Relaxed structures from a DFT study of Co on Ti's site at the coherent twin boundary through the cations on (111) in TiN (Fm-3m)

They can include metastable forms and reference structures, such as a clean host or a free molecule. Learned potentials proposed many of the starting structures, and made any amorphous part.

A guest at one site (CoN126Ti125, net moment 2.5 μB), relaxed in r2SCAN:
252
Lattice="8.9782 0 0 -4.4891 7.7754 0 0 0 34.3876" pbc="T T T"
Ti -0.002 3.492 1.124
Ti -1.466 6.029 1.124
Ti 1.463 6.029 1.124
Ti 1.481 0.856 1.177
Ti 4.487 0.868 1.16
Ti 7.493 0.856 1.177
Ti 2.995 3.453 1.16
Ti 5.979 3.453 1.161
Ti 4.487 6.062 1.177
N -0.002 1.753 2.349
N -2.972 6.898 2.349
N 2.968 6.898 2.349
N 2.99 1.727 2.373
N 5.984 1.727 2.373
N -1.502 4.317 2.374
N 1.498 4.317 2.374
N 4.487 4.32 2.373
N -0.002 6.915 2.374
Ti -1.479 2.566 3.574
Ti 1.476 2.566 3.574
Ti 4.487 2.591 3.598
Ti -3.007 5.212 3.574
Ti -0.002 5.183 3.583
Ti 3.003 5.212 3.574
Ti -1.529 7.771 3.574
Ti 1.526 7.771 3.574
Co 4.486 7.774 3.656
N 1.537 0.888 4.846
N 4.487 0.865 4.822
N 7.437 0.888 4.846
N -0.002 3.454 4.816
N 2.992 3.455 4.822
N 5.983 3.455 4.822
N -1.499 6.048 4.816
N 1.496 6.048 4.816
N 4.487 5.998 4.846
Ti -0.002 1.716 6.012
Ti -1.499 4.319 6.031
Ti 1.496 4.318 6.031
Ti -3.005 6.917 6.012
Ti -0.002 6.912 6.031
Ti 3.001 6.917 6.012
Ti 3.006 1.736 6.085
Ti 5.969 1.736 6.085
Ti 4.487 4.303 6.085
N 8.977 0 7.22
N -1.493 2.59 7.224
N 1.49 2.59 7.224
N -2.994 5.188 7.224
N -0.002 5.183 7.222
N 2.99 5.189 7.224
N -1.502 7.771 7.224
N 1.499 7.771 7.224
N 4.487 2.591 7.251
Ti 1.491 0.862 8.519
Ti 4.487 0.857 8.523
Ti 7.483 0.862 8.519
Ti -0.002 3.456 8.518
Ti 2.985 3.458 8.523
Ti 5.989 3.458 8.523
Ti -1.497 6.047 8.518
Ti 1.494 6.047 8.518
Ti 4.487 6.051 8.519
N 2.989 0.001 9.815
N 5.986 0.001 9.815
N 8.976 0 9.813
N 1.495 2.588 9.815
N 4.487 2.591 9.824
N 7.48 2.589 9.815
N -0.002 5.183 9.813
N 2.994 5.184 9.815
N 5.981 5.184 9.815
Ti -0.002 1.728 11.005
Ti 2.991 1.727 11.012
Ti 5.984 1.727 11.011
Ti -1.497 4.32 11.007
Ti 1.494 4.32 11.008
Ti 4.487 4.319 11.011
Ti -2.994 6.911 11.005
Ti -0.002 6.91 11.008
Ti 2.99 6.911 11.005
N 1.494 0.863 12.226
N 4.487 0.863 12.226
N 7.48 0.863 12.226
N -0.002 3.455 12.225
N 2.991 3.455 12.226
N 5.984 3.455 12.226
N -1.498 6.047 12.225
N 1.495 6.047 12.225
N 4.487 6.047 12.226
Ti 5.983 -0.001 13.463
Ti 8.976 0 13.463
Ti 1.495 2.592 13.463
Ti 4.487 2.591 13.464
Ti 7.48 2.592 13.463
Ti -0.002 5.183 13.463
Ti 2.99 5.183 13.463
Ti 5.984 5.183 13.463
Ti -1.498 7.775 13.463
N -0.002 1.728 14.679
N 2.991 1.727 14.679
N 5.984 1.727 14.679
N -1.498 4.319 14.679
N 1.494 4.319 14.679
N 4.487 4.32 14.679
N -2.994 6.911 14.679
N -0.002 6.911 14.679
N 2.991 6.911 14.679
Ti 1.494 0.863 15.896
Ti 4.487 0.863 15.896
Ti 7.48 0.863 15.896
Ti -0.002 3.456 15.896
Ti 2.991 3.455 15.896
Ti 5.984 3.455 15.896
Ti -1.498 6.047 15.896
Ti 1.494 6.047 15.896
Ti 4.487 6.047 15.896
N 2.991 0 17.121
N 5.984 0 17.121
N 8.976 0 17.121
N 1.495 2.591 17.121
N 4.487 2.591 17.121
N 7.48 2.591 17.121
N -0.002 5.183 17.12
N 2.991 5.183 17.121
N 5.984 5.183 17.121
Ti -0.002 1.727 18.345
Ti 2.991 1.727 18.346
Ti 5.984 1.727 18.346
Ti -1.498 4.319 18.345
Ti 1.494 4.32 18.345
Ti 4.487 4.319 18.346
Ti -2.995 6.911 18.345
Ti -0.002 6.91 18.345
Ti 2.991 6.911 18.345
N 1.494 0.863 19.562
N 4.487 0.863 19.562
N 7.48 0.863 19.562
N -0.002 3.455 19.562
N 2.991 3.455 19.562
N 5.984 3.455 19.562
N -1.498 6.047 19.562
N 1.495 6.047 19.563
N 4.487 6.047 19.562
Ti 2.991 -0.001 20.777
Ti 5.983 0 20.777
Ti 8.976 0 20.777
Ti 1.495 2.591 20.777
Ti 4.487 2.591 20.777
Ti 7.48 2.591 20.777
Ti -0.002 5.183 20.777
Ti 2.991 5.183 20.777
Ti 5.984 5.183 20.777
N -0.002 1.727 22.015
N 2.991 1.727 22.015
N 5.984 1.727 22.015
N -1.498 4.319 22.015
N 1.495 4.319 22.015
N 4.487 4.319 22.015
N -2.995 6.911 22.015
N -0.002 6.911 22.015
N 2.991 6.911 22.015
Ti 1.494 0.863 23.236
Ti 4.487 0.863 23.236
Ti 7.48 0.863 23.236
Ti -0.002 3.456 23.236
Ti 2.991 3.455 23.236
Ti 5.983 3.455 23.236
Ti -1.498 6.047 23.236
Ti 1.494 6.047 23.236
Ti 4.487 6.047 23.236
N 2.991 -0.001 24.424
N 5.984 -0.001 24.424
N 8.976 -0.001 24.424
N 1.494 2.591 24.424
N 4.487 2.591 24.426
N 7.48 2.591 24.424
N -0.002 5.183 24.425
N 2.991 5.183 24.424
N 5.984 5.183 24.424
Ti -0.002 1.727 25.718
Ti 2.991 1.727 25.718
Ti 5.983 1.727 25.719
Ti -1.499 4.319 25.719
Ti 1.495 4.319 25.719
Ti 4.487 4.319 25.719
Ti -2.995 6.911 25.718
Ti -0.002 6.911 25.719
Ti 2.991 6.911 25.718
N 2.99 0 27.013
N 5.984 0 27.013
N 8.976 -0.001 27.012
N 1.495 2.591 27.013
N 4.487 2.591 27.016
N 7.48 2.591 27.013
N -0.002 5.183 27.015
N 2.991 5.183 27.013
N 5.983 5.183 27.013
Ti 1.495 0.864 28.204
Ti 4.487 0.862 28.206
Ti 7.48 0.863 28.204
Ti -0.002 3.456 28.2
Ti 2.989 3.456 28.206
Ti 5.985 3.456 28.207
Ti -1.498 6.047 28.2
Ti 1.494 6.047 28.2
Ti 4.487 6.047 28.204
N -0.002 1.729 29.423
N 2.991 1.727 29.422
N 5.983 1.727 29.422
N -1.499 4.319 29.423
N 1.495 4.319 29.423
N 4.487 4.319 29.422
N -2.993 6.91 29.423
N -0.002 6.912 29.423
N 2.989 6.91 29.423
Ti 2.989 0.004 30.662
Ti 5.986 0.003 30.661
Ti 8.976 -0.001 30.666
Ti 1.497 2.587 30.662
Ti 4.487 2.591 30.658
Ti 7.477 2.588 30.662
Ti -0.002 5.183 30.651
Ti 2.995 5.183 30.661
Ti 5.979 5.183 30.662
N 1.495 0.864 31.878
N 4.487 0.861 31.875
N 7.479 0.864 31.878
N -0.002 3.453 31.874
N 2.989 3.456 31.875
N 5.986 3.456 31.875
N -1.5 6.048 31.874
N 1.496 6.048 31.874
N 4.487 6.046 31.878
Ti -0.002 1.723 33.089
Ti 2.992 1.728 33.093
Ti 5.983 1.728 33.093
Ti -1.496 4.321 33.097
Ti 1.492 4.321 33.096
Ti 4.487 4.318 33.093
Ti -2.998 6.913 33.089
Ti -0.002 6.908 33.096
Ti 2.994 6.913 33.09
N 2.987 0.001 34.321
N 5.987 0.001 34.321
N 8.976 -0.001 34.318
N 1.494 2.588 34.321
N 4.487 2.591 34.318
N 7.481 2.588 34.321
N -0.002 5.183 34.286
N 2.994 5.185 34.321
N 5.981 5.185 34.321

A guest at one site (CoN126Ti125, net moment 2.4 μB), relaxed in r2SCAN:
252
Lattice="8.9782 0 0 -4.4891 7.7754 0 0 0 34.3876" pbc="T T T"
Co 1.496 0.861 1.121
Ti 5.986 3.454 1.148
Ti 1.496 6.045 1.134
Ti 4.459 0.862 1.158
Ti 7.512 0.862 1.158
Ti 0.015 3.428 1.158
Ti 2.978 3.428 1.158
Ti -1.511 6.071 1.158
Ti 4.504 6.071 1.158
N -0.027 1.742 2.393
N 3.02 1.742 2.393
N 5.986 1.722 2.362
N -1.493 4.319 2.362
N 1.496 4.317 2.366
N 4.486 4.319 2.362
N -2.993 6.877 2.394
N -0.001 6.91 2.366
N 2.993 6.91 2.366
Ti 0.02 0.009 3.555
Ti 2.973 0.009 3.555
Ti 1.496 2.566 3.555
Ti 4.53 2.613 3.61
Ti 7.441 2.613 3.61
Ti 5.986 5.134 3.61
Ti 0.005 5.185 3.576
Ti 2.987 5.185 3.576
Ti 1.496 7.767 3.576
N 1.496 0.862 4.817
N 4.484 0.858 4.815
N 7.487 0.858 4.815
N 0.006 3.451 4.815
N 2.987 3.451 4.815
N 5.986 3.454 4.847
N 1.496 6.045 4.82
N -1.496 6.052 4.815
N 4.488 6.052 4.815
Ti 0.005 1.722 6.04
Ti 2.987 1.722 6.04
Ti 5.986 1.741 6.032
Ti -1.51 4.31 6.033
Ti 1.496 4.324 6.043
Ti 4.503 4.31 6.033
Ti -2.993 6.915 6.04
Ti 0.006 6.906 6.044
Ti 2.987 6.906 6.044
N 5.986 0 7.228
N -1.493 2.588 7.231
N 1.496 2.59 7.228
N 4.486 2.588 7.231
N -2.993 5.185 7.231
N -0.002 5.18 7.228
N 2.995 5.18 7.228
N -1.496 7.773 7.228
N 4.489 7.773 7.228
Ti 1.496 0.862 8.523
Ti 4.489 0.861 8.522
Ti 7.482 0.861 8.522
Ti 0.001 3.454 8.522
Ti 2.992 3.454 8.522
Ti 5.986 3.453 8.534
Ti -1.496 6.046 8.522
Ti 1.496 6.045 8.529
Ti 4.489 6.046 8.522
N -1.495 2.589 9.818
N 1.496 2.591 9.818
N 4.488 2.589 9.818
N -2.993 5.183 9.819
N 0.001 5.182 9.818
N 2.992 5.182 9.818
N -1.495 7.773 9.818
N 1.496 7.773 9.818
N 4.488 7.773 9.818
Ti -0.001 1.726 11.005
Ti 2.994 1.726 11.005
Ti 5.986 1.725 11.006
Ti -1.496 4.318 11.005
Ti 1.496 4.317 11.008
Ti 4.489 4.318 11.005
Ti -2.993 6.908 11.005
Ti 0 6.909 11.008
Ti 2.993 6.909 11.008
N 1.496 0.862 12.226
N 4.489 0.862 12.227
N 7.482 0.862 12.227
N 0 3.453 12.227
N 2.993 3.453 12.227
N 5.986 3.454 12.226
N -1.497 6.045 12.227
N 1.496 6.045 12.226
N 4.489 6.045 12.227
Ti 1.496 2.589 13.466
Ti 4.489 2.59 13.466
Ti 7.482 2.59 13.466
Ti 0.001 5.182 13.466
Ti 2.992 5.182 13.466
Ti 5.986 5.181 13.466
Ti -4.488 7.774 13.466
Ti -1.497 7.774 13.466
Ti 1.496 7.772 13.466
N 0 1.726 14.68
N 2.993 1.726 14.68
N 5.986 1.726 14.68
N -1.496 4.317 14.68
N 1.496 4.317 14.68
N 4.489 4.317 14.68
N -2.993 6.909 14.68
N 0 6.909 14.68
N 2.993 6.909 14.68
Ti 1.496 0.862 15.895
Ti 4.49 0.862 15.896
Ti 7.481 0.862 15.896
Ti 0 3.454 15.896
Ti 2.993 3.454 15.896
Ti 5.986 3.454 15.897
Ti -1.496 6.045 15.896
Ti 1.496 6.045 15.897
Ti 4.489 6.045 15.896
N 1.496 2.589 17.121
N 4.489 2.59 17.122
N 7.482 2.59 17.122
N 0 5.181 17.122
N 2.993 5.181 17.122
N 5.986 5.181 17.122
N -4.489 7.773 17.121
N -1.497 7.773 17.121
N 1.496 7.773 17.122
Ti 0 1.726 18.347
Ti 2.993 1.726 18.347
Ti 5.986 1.726 18.347
Ti -1.496 4.318 18.347
Ti 1.496 4.318 18.347
Ti 4.489 4.318 18.347
Ti -2.993 6.909 18.347
Ti 0 6.909 18.347
Ti 2.993 6.909 18.347
N 1.496 0.862 19.563
N 4.489 0.862 19.563
N 7.482 0.862 19.563
N 0 3.454 19.563
N 2.993 3.454 19.563
N 5.986 3.454 19.563
N -1.496 6.045 19.563
N 1.496 6.045 19.563
N 4.489 6.045 19.563
Ti 1.496 2.59 20.778
Ti 4.489 2.59 20.778
Ti 7.482 2.59 20.778
Ti 0 5.181 20.777
Ti 2.993 5.181 20.777
Ti 5.986 5.182 20.778
Ti -1.496 7.773 20.778
Ti 1.496 7.774 20.777
Ti 4.489 7.773 20.778
N 0 1.726 22.016
N 2.993 1.726 22.016
N 5.986 1.726 22.016
N -1.496 4.317 22.016
N 1.496 4.318 22.016
N 4.489 4.317 22.016
N -2.993 6.91 22.016
N 0 6.909 22.016
N 2.993 6.909 22.016
Ti 1.496 0.862 23.236
Ti 4.489 0.862 23.236
Ti 7.482 0.862 23.236
Ti 0 3.453 23.236
Ti 2.993 3.453 23.236
Ti 5.986 3.454 23.235
Ti -1.497 6.045 23.236
Ti 1.496 6.045 23.235
Ti 4.489 6.045 23.236
N 1.496 2.59 24.426
N 4.489 2.59 24.425
N 7.482 2.59 24.425
N 0.001 5.182 24.425
N 2.992 5.182 24.425
N 5.986 5.181 24.425
N -1.496 7.773 24.426
N 1.496 7.772 24.425
N 4.489 7.773 24.426
Ti 0.001 1.725 25.72
Ti 2.992 1.725 25.72
Ti 5.986 1.725 25.722
Ti -1.496 4.318 25.722
Ti 1.496 4.318 25.719
Ti 4.488 4.318 25.722
Ti -2.993 6.91 25.72
Ti 0 6.909 25.719
Ti 2.993 6.909 25.719
N 1.496 2.59 27.016
N 4.49 2.59 27.013
N 7.481 2.59 27.013
N -0.001 5.181 27.014
N 2.994 5.181 27.014
N 5.986 5.181 27.013
N -1.496 7.773 27.016
N 1.496 7.774 27.014
N 4.489 7.773 27.016
Ti 1.496 0.862 28.208
Ti 4.487 0.866 28.203
Ti 7.484 0.866 28.203
Ti -0.003 3.45 28.203
Ti 2.996 3.45 28.203
Ti 5.986 3.453 28.205
Ti -1.501 6.045 28.203
Ti 1.496 6.045 28.19
Ti 4.494 6.045 28.203
N 0 1.726 29.425
N 2.993 1.726 29.425
N 5.986 1.724 29.422
N -1.495 4.318 29.422
N 1.496 4.316 29.419
N 4.488 4.318 29.422
N -2.993 6.909 29.425
N -0.001 6.91 29.419
N 2.994 6.91 29.419
Ti 0.005 0.001 30.664
Ti 2.988 0.001 30.664
Ti 1.496 2.584 30.664
Ti 4.491 2.59 30.662
Ti 7.48 2.59 30.662
Ti 0.001 5.182 30.662
Ti 2.992 5.182 30.662
Ti 5.986 5.18 30.662
Ti 1.496 7.772 30.662
N 1.496 0.862 31.883
N 4.485 0.864 31.879
N 7.486 0.864 31.879
N 0 3.449 31.879
N 2.993 3.449 31.879
N 5.986 3.454 31.879
N -1.501 6.048 31.879
N 1.496 6.045 31.85
N 4.493 6.048 31.879
Ti 0.012 1.719 33.117
Ti 2.981 1.719 33.117
Ti 5.986 1.723 33.095
Ti -1.494 4.319 33.095
Ti 1.496 4.347 33.059
Ti 4.486 4.319 33.095
Ti -2.993 6.923 33.117
Ti 0.026 6.894 33.058
Ti 2.967 6.894 33.058
N 5.986 0 34.317
N -1.494 2.588 34.319
N 1.496 2.632 34.288
N 4.487 2.588 34.319
N -2.993 5.184 34.319
N -0.002 5.18 34.317
N 2.995 5.18 34.317
N -1.46 7.752 34.288
N 4.453 7.752 34.288
